Computed values

When RbCdTlCl6 [P312] is calculated with DFT (LDA) (remark: doubtful: it relaxed to a cell whose proportions differ from the given one's by over 8%), the hole effective mass (harmonic mean over directions) is 6.051 mₑ, the G_H is 5.87 GPa, the isotropic Young's modulus in the Voigt–Reuss–Hill (VRH) scheme is 15.75 GPa, the single-crystal elastic constant C11 is 40.86 GPa and the single-crystal elastic constant C12 is 25.36 GPa.

We ran revTPSS on Mg2NiPd [Fm-3m] and found that its V/N is 14.7 Å^3/atom.

In the lab, Zn2SiO4 (willemite, R-3) at ambient pressure shows a band gap of 5.4 eV. When Zn2SiO4 [I-42m] (at 6 GPa) is calculated with PBEsol+D3(BJ), the calculated smallest direct gap is 3.354 eV.

When Sc4In3N7 [R3m] is calculated with DFT-PBEsol, the calculated smallest direct gap is 1.330 eV.

We ran DFT-HSE06 on K4HClBr2 [P2/m] and found that its calculated E_gap is 4.80 eV.

We ran MACE-MPA-0 (machine-learned potential) on GeNi3Si2 [P4mm] and found that its ΔH_f is -0.22 eV/atom.

We ran DFT-HSE06 on Rb3KO2 [P-4m2] and found that its calculated smallest direct gap is 2.729 eV and its hole effective mass (harmonic mean over directions) is 3.284 mₑ.

When HP3-silicon disulfide is calculated with LMBJ, the calculated E_gap is 4.19 eV.

When HfMoSi [Ima2] is calculated with HISS, the calculated E_gap is 0.00 eV.

When CsRbHfCl6 [F-43m] is calculated with MACE-MPA-0 (machine-learned potential), the ΔH_f is -2.15 eV/atom.

When Cs3Au2Br [Immm] is calculated with PET-OMat-S (machine-learned potential) (remark: without LO-TO splitting), the highest phonon wavenumber at q = 0 (without LO–TO splitting) is 67 cm-1.

We ran DFT-r2SCAN on CsRbK2Br4 [P2/m] and found that its lowest optical phonon frequency at Γ (imaginary shown as negative) is 32.47 cm-1, its mean high-frequency relative permittivity is 2.448 and its mean long-wavelength refractive index is 1.565.